DFT results

With GGA-PBEsol, we obtain for ceria (ceric oxide) a heat of formation of -3.5 eV/atom. In the lab, CeO2 (Fm-3m) shows a formation enthalpy of -260.5 kcal/mol, or -3.765 eV/atom (CaF2 type, 298 K).
Calculations on AlSnS2 [R-3m] with r²SCAN yield a heat of formation of -0.9 eV/atom.
With GGA-PBEsol, we obtain for TaNb2Os3Rh6 [C2/m] a heat of formation of -0.4 eV/atom.
Calculations on SrSn3Te3Se [Amm2] with GGA-PBEsol yield a heat of formation of -0.7 eV/atom.
With r²SCAN, we obtain for Li2B2ZrO6 [R-3m] a heat of formation of -2.8 eV/atom.
With HSE06, we obtain for La3ScO [Pm-3m] a heat of formation of -1.2 eV/atom.
Calculations on MnNiF6 [R-3] with GGA-PBEsol yield a heat of formation of -2.1 eV/atom.
Calculations on Pt2NiRu5 [I4/mmm] with PET-OMat-S (machine-learned potential) yield a heat of formation of 0.1 eV/atom.
Calculations on I4BrCl [P1] with PET-OMAD-S+D3(BJ) (machine-learned potential) yield a heat of formation of -0.5 eV/atom.
Calculations on Rb2PoI6 [I4/m] with r²SCAN yield a heat of formation of -1.1 eV/atom.
Calculations on B2CSe [I-42d] with SevenNet-l3i5 (machine-learned potential) yield a heat of formation of 0.0 eV/atom.
With HSE06, we obtain for TiCuAl [P4/nmm] (remark: doubtful: it includes the strain energy of another functional's geometry) a heat of formation of -0.2 eV/atom.
With GGA-PBEsol, we obtain for Ti3C2Al MAX phase a heat of formation of -0.8 eV/atom.
Calculations on Ca2CuAuZn4Sn2 [Amm2] with PET-OMAD-S (machine-learned potential) yield a heat of formation of -0.3 eV/atom.
With HSE06+D3(BJ), we obtain for BiSbSSe2 [P3m1] a heat of formation of -0.4 eV/atom.
Calculations on MgBiO3 [R-3] with GGA-PBEsol yield a heat of formation of -1.7 eV/atom.
Calculations on HfSnPtSe6 [P312] with vdW-DF-cx (remark: doubtful: it includes the strain energy of another functional's geometry) yield a heat of formation of -0.6 eV/atom.
Calculations on Zr3W2AlC2 [P3m1] with SCAN yield a heat of formation of -0.2 eV/atom.
Calculations on RbCl3 [R-3m] with GGA-PBEsol yield a heat of formation of -1.1 eV/atom.
Calculations on TiTa2Nb5 [I4/mmm] with HSE06 (remark: doubtful: it includes the strain energy of another functional's geometry) yield a heat of formation of 0.0 eV/atom.
With SCAN+rVV10, we obtain for CsK2As [Fm-3m] a heat of formation of -0.4 eV/atom.
With HSE06, we obtain for Ti6InGe [P-6m2] a heat of formation of -0.3 eV/atom.
Calculations on HfAg2 [P4/nmm] with r²SCAN yield a heat of formation of -0.1 eV/atom.
Calculations on Sn3Si2Ge2C3 [Cm] with SG4 yield a heat of formation of 0.4 eV/atom.
Calculations on In3Al3N5Sb [Cm] with GGA-PBEsol yield a heat of formation of -0.4 eV/atom.
Calculations on AlB2PAs2 [Imm2] with PET-OMat-S (machine-learned potential) yield a heat of formation of -0.1 eV/atom.
With LDA, we obtain for Sr2TeBr2 [R-3m] a heat of formation of -2.1 eV/atom.
With r²SCAN, we obtain for antiperovskite Sc3InN [Pm-3m] a heat of formation of -1.3 eV/atom.
Calculations on Hf3TiBi2P2 [P3m1] with r²SCAN yield a heat of formation of -0.9 eV/atom.
Calculations on Hg4Te3S [P-43m] with GGA-PBEsol yield a heat of formation of -0.1 eV/atom.
Calculations on LiNaAl2S4 [I-4] with PET-OMat-S (machine-learned potential) yield a heat of formation of -1.2 eV/atom.
With LDA, we obtain for AlNiP [I4/mmm] a heat of formation of -0.5 eV/atom.